Simulation summary

Task: estimate the LDA result for a 2D sheet of monoclinic In3Bi2SbTe9 (Cm) (1-layer-thick film) (remark: doubtful: it includes the strain energy of another functional's geometry).
Answer: formation energy from the elements -0.17 eV per atom

Task: estimate the LDA result for the (100) surface plane of tetragonal SnGe4C (I-4m2) (H-terminated 5.7 Å slab).
Answer: work function 3.94 eV

Task: estimate the LDA result for the (010) surface plane of orthorhombic BiInTe (Pnma) (4.4 Å thick film).
Answer: work function 4.90 eV

Task: estimate the GGA-PBEsol result for a neutral vanadium-on-Nb antisite defect in rhombohedral NbTa3VC5 (R3m) (40-site supercell).
Answer: density of states within about 0.4 eV of the Fermi energy 0.385 states/eV per atom

Task: estimate the r²SCAN result for the (111) surface plane of cubic RhMn3 (Pm-3m) (6.2 Å thick film).
Answer: density of states within about 0.2 eV of the Fermi energy 1.079 states/eV per atom, spin polarization near EF -9.33 % and highest spin moment of any atom 3.514 μ_B

Task: estimate the r2SCAN+SOC result for tetragonal RhLaP (I41md).
Answer: density of states within about 0.2 eV of the Fermi energy 0.529 states/eV per atom

Task: estimate the r2SCAN+SOC result for the (100) surface plane of tetragonal PtPdGe (P4/nmm) (9.6 Å thick film).
Answer: work function 4.90 eV

Q: What does v2-sregTM give for the (100) surface plane of monoclinic Ti3Nb2C5 (C2/m) (4.4 Å thick film)?
A: The work function is 4.19 eV.

Task: estimate the optB88-vdW result for Sb substituting for W (Sb(W)) in monoclinic AlWO4 (C2/m) (1/6 substitution) (remark: doubtful).
Answer: total magnetization of the cell 0.009 μ_B and highest spin moment of any atom 0.002 μ_B

Task: estimate the vdW-DF3-opt2 result for a (11-20) film of In3Te2 (about 9 Å thick).
Answer: work function 4.48 eV

Task: estimate the PET-MAD-S 1.6+D3(BJ) (machine-learned potential) result for Bi substituting for Sn (site 1 of 2) in ZrSnS4 (P1) (1 in 4).
Answer: substitutional energy 1.18 eV

Q: What does HSE give for Cd substituting for Ga (Cd(Ga)) in tetragonal AGS (1/8 substitution) (remark: doubtful: the moment doesn't fit the electron count, so bands are partly filled on this k-mesh)?
A: The calculated largest energy gap near the Fermi level is 2.156 eV, the calculated HOMO-LUMO gap is 0.000 eV, the total magnetization of the cell is 0.688 μ_B and the highest spin moment of any atom is 0.071 μ_B.
In experiments on undoped AgGaS2 (chalcopyrite, I-42d), the band gap is 2.64 eV (298 K, direct).

Q: What does GGA-PBEsol give for Na substituting for Ca (Na(Ca)) in hexagonal In3Ca (P63/mmc) (1/6 substitution)?
A: The density of states within about 0.4 eV of the Fermi energy is 0.493 states/eV per atom.

Task: estimate the PBEsol+DMFT result for the (10-10) surface of FeGa2Al6 (P-62m) (12.1 Å film).
Answer: long-time d-shell moment in the paramagnet (maximum over sites) 0.485 μ_B, max. d-shell μ_inst 1.666 μ_B and mass enhancement m*/m 1.497

Task: estimate the r2SCAN+rVV10 result for a 2D sheet of trigonal Y2CI2 (P-3m1) (1-layer-thick film).
Answer: me* 0.35 m0

Q: What does vdW-DF give for a neutral missing O atom (V(O)) (site 1 of 4) in triclinic WLuO4Cl (P-1) (28-site supercell, all Δμ = 0 relative to the elemental phases) (remark: doubtful: it includes the strain energy of another functional's geometry)?
A: The formation energy is 5.40 eV.